First-principles data

At the r2SCAN meta-GGA level, monoclinic GaAl2AsSb2 (space group Cm, No. 8) shows a directional harmonic mean hole mass ⟨1/mh*⟩⁻¹ of 0.183 m_0. At the PET-OMAD-S (machine-learned potential) level, MgAgAs-type TiPtGe (under 6 GPa) shows a longitudinal sound velocity vl (polycrystalline) of 5.119 km s⁻¹, an isotropic aggregate VS of 2.449 km s⁻¹ and a Debye temperature (elastic) of 321.0 K. Experimentally, Re (P63/mmc) has a Debye temperature of 450 K (calorimetric, low-temperature limit). Experimentally, Re (hcp, P63/mmc) has a Poisson's ratio of 0.26, a longitudinal speed of sound of 5.36 km/s (293 K) and a transverse speed of sound of 2930 m/s. At the rev-vdW-DF2 level, fcc Re shows a Voigt-Reuss-Hill Poisson ratio ν_VRH of 0.284, a longitudinal sound velocity vl (polycrystalline) of 5.505 km s⁻¹, an isotropic aggregate VS of 3.024 km s⁻¹ and a Debye temperature (elastic) of 408.9 K. According to DFT (PBEsol), cubic VCoSn (space group F-43m, No. 216) (keeping the NbCoSn lattice) has a net magnetic moment μ of 0.00 μ_B/atom. According to DFT (PBEsol), trigonal MgGeN2 (space group P3m1, No. 156) has an E_f of -0.49 eV/atom. At the PET-OMAD-S (machine-learned potential) level, L12 AgAu3 shows a Hill shear modulus of 28.39 GPa, a Young's modulus E in the Hill approximation of 79.97 GPa, a maximum phonon frequency at Γ (simulation cell) of 152.8 cm⁻¹, a mixing enthalpy (reference states: Au and Ag, both in space group Fm-3m) of -42.84 meV per atom, a Voigt-Reuss-Hill Poisson ratio ν_VRH of 0.408 and a longitudinal sound velocity vl (polycrystalline) of 3.261 km s⁻¹. According to GLLB-SC, tetragonal LiBSiO4 (space group I-4, No. 82) (biaxial ε∥ = -0.8%, (001) plane) has a theoretical electronic band gap of 10.66 eV. Experimentally, GaAs (zincblende, F-43m) at ambient pressure has a bulk modulus of 77 GPa. According to DFT (PBEsol), cubic GaAs (under 3 GPa) has a compression modulus of 83 GPa.